Calculated properties

Ge2Sn4SiC (Amm2, no. 38) was studied in HSE06 (remark: doubtful: the cell and its end members may not have kept one structure), where its ΔH_mix relative to Ge2Si5C (Amm2) and Ge2Sn5C (Amm2) equals 9.779 meV atom⁻¹.